{"compound": "Hf2N2S", "space_group": "P-3m1, No. 164", "method": "PET-OMAD-S (machine-learned potential)", "remark": "without LO-TO splitting", "highest zone-center phonon frequency [cm-1]": 617}
{"compound": "CuCd2As2O8", "space_group": "P-1", "method": "r2SCAN+D3(BJ)", "volume [Å³/atom]": 13.4}